crystal & system & method & remark & result \\
\hline
clean copper (110) surface & reaction C4H9S* → C4H9* + S* at a full inhibitor layer of butanethiol (bound by BuSH → C4H9S* + ½ H2; 5.6 per nm²), 1.08 nm² surface unit cell & RPBE//r²SCAN+rVV10 & r2SCAN+rVV10 missed its lab check on layers' densities and losses; a surface atom is also pulled from its site; other bonds change too; the products may lie far above their lowest places & reaction energy (to the adsorbed products) 0.49 eV \\
bare TiN(100) slab & reaction Si2Cl6 → SiCl3* + SiCl3* at a full inhibitor layer of butanethiol (bound by BuSH → C4H9S* + ½ H2; 5.6 per nm²), 1.78 nm² surface unit cell & optB88-vdW//r²SCAN+rVV10 & not checked against measurements; from a constrained structure, not a true saddle; the inhibitors move aside, over an unknown barrier; the reference layer relaxed to a lower form & transition-state energy (relative to the separated reactants) 5.78 eV; activation barrier (from the adsorbed state) 6.32 eV; shift of the transition-state energy by the inhibitor (inhibited less uninhibited surface, each at its best site) 8.33 eV \\